Calculated properties

According to r²SCAN, intermetallic Mn$_4$Cu$_3$Sn (R$\bar{3}$m, no. 166) has a net magnetization of 0.00 μB/atom.
At the r²SCAN level, Mo2Co3Si (P63/mmc) (remark: the magnetic order is undecided) shows a net magnetization of 0.11 μB/atom.
At the r²SCAN level, the yttrium cobalt titanium nitride YCo$_3$Ti$_2$N$_4$ (C2/m, no. 12) (remark: the magnetic order is undecided) shows a net magnetization of 0.55 μB/atom.
At the r2SCAN+rVV10 level, Se$_4$Br$_2$ (C2, no. 5) shows a net magnetization of 0.00 μB/atom.